Computed values

r2SCAN+rVV10 run on InBa2O3Br (P4/nmm, #129) finished: net spin moment = 0.00 μB/atom
r2SCAN run on In2Pd (Fm-3m, #225) finished: integrated solar absorptance A_sol of an optically flat surface = 22 %, plasmonic quality factor −ε1/ε2 at 633 nm = 1.26, spectral reflectance at 633 nm = 71 %, luminous transmittance in daylight (10 nm film) = 36 %, reflectivity difference ΔR between polarisations at λ = 633 nm = 0 points, ωp,mid/ωp,max (principal values) = 1
r2SCAN+rVV10 run on SnScCsSe4 (Pm, #6) finished: potential well depth ΔE of the polar state = -5.0 meV per atom, barrier height ΔE for switching the polarization from +P to −P = 3.9 meV per atom
r2SCAN+rVV10 run on AlNaK2As2 (Ibam, #72) finished: volume per atom = 26.6 Å³/atom
r2SCAN run on GaSrGe (P-6m2, #187) finished: volume per atom = 24.8 Å³/atom
r2SCAN+rVV10 with independent particles and HSE06's gap, at long wavelengths run on Ca2CuPBr2 (P63/mmc) finished: Δn(ω→0) in the IPA = 0.261, long-wavelength refractive index (IPA) = 2.35
Boltzmann equation in PET-MAD, on a structure that the potential relaxed and DFT didn't run on Rh2Se3 (P2_1/m, #11), temperature: 300 finished: average κL at 300 K (MLIP, BTE) = 3.37 W m⁻¹ K⁻¹, lattice thermal conductivity along the most conductive direction at 300 K from the Boltzmann transport equation with a machine-learned potential = 5.80 W m⁻¹ K⁻¹, lattice thermal conductivity along the least conductive direction at 300 K (BTE, machine-learned potential) = 1.73 W m⁻¹ K⁻¹, max/min LTC anisotropy at 300 K (MLIP-BTE) = 3.36, MLIP-BTE average κ_lat at 300 K with no isotope scattering = 3.40 W m⁻¹ K⁻¹, phonon ⟨Γ/ω⟩ at 300 K (MLIP, BTE) = 1.6 %
r2SCAN run on Hg2Ca (P6/mmm, #191) finished: volume per atom = 25.2 Å³/atom
r2SCAN, averaged at 300 K run on CaFeO2 (P-421m) finished: average hole effective mass = 2.89 m0
r2SCAN+rVV10 run on Sr2ZnN2 (I4/mmm) finished: crystal density = 4.76 g/cc, E_hull (compound itself excluded from the hull) = -147 meV per atom, cohesive energy (E_coh) = 3.80 eV/atom
r2SCAN run on LaBaF5 (Cm, #8) finished: net spin moment = 0.00 μB/atom
r2SCAN run on SnThH (Cmcm, #63) finished: volume per atom = 20.0 Å³/atom
r2SCAN run on Ga2BeO4 (Fd-3m, #227) finished: average electron effective mass = 0.35 m0
r2SCAN with independent particles and HSE06's gap, where absorption reaches 1 per μm run on HgTeO3 (Pnma) finished: E(α = 1 μm⁻¹) = 3.90 eV
PBEsol run on GaCu2Sr (R-3m, #166) finished: logarithmic average phonon frequency ω_log = 10.0 meV, London penetration depth λL in the clean limit = 40 nm, ξ_clean = 2793 nm, λep⟨(ħω)²⟩ = 65 meV²
at 0 K, r2SCAN run on TiGa2Ca3O8 (Pc, #7) finished: max. clamped EO coefficient rij = 14.40 pm/V, clamped n³r along the optimal direction = 120.2 pm/V, maximum clamped n³r/ε (ε along the applied field) = 3.63 pm/V
Boltzmann equation in PET-MAD, on a structure that the potential relaxed and DFT didn't run on TiCu2Tl2S4 (C222, #21), temperature: 300 finished: MLIP-BTE fraction of phonon thermal conductivity arising from intermode tunneling at 300 K = 22 %, four-phonon scattering rate normalized to the total rate for heat-carrying phonons at 300 K (BTE with MLP force constants) = 24 %, κ-weighted median phonon MFP (MLIP, BTE, 300 K) = 2.7 nm
r2SCAN+rVV10 run on LuAl (Cmcm) finished: crystal density = 7.58 g/cc, E_hull (compound itself excluded from the hull) = 33 meV per atom, cohesive energy (E_coh) = 4.58 eV/atom, electronic DOS g(EF) = 0.59 per eV per atom
an independent-particle absorption spectrum (r2SCAN, shifted to HSE06's gap) run on Hg7Sb2OF14 (P1) finished: optical anisotropy Δn (589 nm) = 0.520, index of refraction at 589 nm = 2.02, calculated optical absorption edge minus bandgap = 0.02 eV
r2SCAN run on Nb5Si3C Nowotny phase finished: volume per atom = 14.7 Å³/atom
r2SCAN run on Al3Hf2 (Fdd2, #43) finished: r2SCAN electron-phonon resistivity at 300 K in the lowest-resistivity direction = 22.56 μΩ-cm
r2SCAN+rVV10 run on V2O5 (vanadium pentoxide) (Cmm2, #35) finished: pressure derivative of the average refractive index (dn/dP) = 34.92 10⁻³ per GPa, maximum stress-optic coefficient = 27.45 per TPa, maximum acousto-optic figure of merit M2 for longitudinal waves = 141.5 10⁻¹⁵ s³/kg, Brillouin figure (n⁷p²/ρv)_max = 2545.5 10⁻⁹ m² s/kg
the Bethe-Salpeter equation (on r2SCAN's bands) run on α-sodium hexafluoroarsenate, gap: G0W0 finished: BSE binding energy of the lowest singlet exciton = 3.842 eV, first bright exciton energy above S1 = 1091 meV, total oscillator strength of the lowest bright exciton = 2.23 per nm³, lowest bright exciton oscillator strength for optimally polarised light = 3.3 per nm³, singlet–triplet energy gap ΔEST = 451.8 meV
r2SCAN run on MoTaSb (P4/nmm, #129) finished: volume per atom = 20.2 Å³/atom
r2SCAN+rVV10 run on HfTe (P-6m2) finished: net spin moment = 0.00 μB/atom
r2SCAN run on In7Nb2C (R-3m, #166) finished: energy width of the hyperbolic regime = 0.00 eV, chroma C* = 2, CIELAB lightness = 92, a* value = -1, colour coordinate b* = 1, lowest plasma energy Ep over electric-field directions = 3.98 eV
r2SCAN run on Ru4Nb3Sc (P4/mmm, #123) finished: volume per atom = 15.8 Å³/atom
r2SCAN run on ordered Nb3Sn0.25Ge0.75 (Fm-3, #202) finished: ΔHf = -0.30 eV/atom
optB86b-vdW run on AlBiTe (R-3m, #166) finished: ΔHf = -0.19 eV/atom
r2SCAN run on Nb2CaSrO6 (Pmn2_1, #31) finished: crystal density = 5.37 g/cc, E_hull (compound itself excluded from the hull) = 57 meV per atom, cohesive energy (E_coh) = 6.44 eV/atom, electronic DOS g(EF) = 0.31 per eV per atom
r2SCAN+rVV10 run on AgSb2Se3Cl (P2_1/m, #11) finished: net spin moment = 0.00 μB/atom
a learned potential, at 300 K with vibrations, on a structure that the potential relaxed and DFT didn't run on Ni3La3Sb4 (I-43d, #220) finished: MLIP atomic volume at 300 K with phonon contributions = 23.02 Å³/atom